B3LYP-D4/C-PCM predicts that aqueous Al-N scission with F⁻ as the etching species (Al(OH)F(H2O)-NHAl(OH)2(H2O) cluster for AlN) (3 further explicit waters, etchant at 1 mol/L, a path on which the metal first binds the new group) (remark: this method missed its lab check; the metal has fewer neighbors than in many solids, so may react far more easily than its film; the metal may hold too few waters; ωB97M-V's barriers on metals are below measured ones; forms with a further bridge, which can be much lower, were left out) has a ΔG at 25 °C from the lower to the upper of the two points defining the ωB97M-V barrier of 41.2 kJ mol⁻¹.